Ge-doped anatase TiO₂ (5 Ge replacing Ti per 8 f.u.), space group P2, single quasi-random configuration, relaxed stress-free cell, referred to ideal anatase axes with a ≤ b / r²SCAN+rVV10 (remark: this method missed its lab check) / soft-mode share of the ionic permittivity along a 0.28 / soft-mode share of the ionic permittivity along b 0.28
Ruddlesden-Popper Ba2ZrO4, (001) film at 0% biaxial strain, space group P42/ncm, the ideal Ruddlesden-Popper cell's axes a ≤ b / PBEsol (remark: the same calculation in r2SCAN+rVV10 missed its lab check; functionals give different space groups; r2SCAN+rVV10 missed a lab check of how strain shifts anatase's soft mode) / soft-mode share of the ionic permittivity along a 0.66 / soft-mode share of the ionic permittivity along b 0.66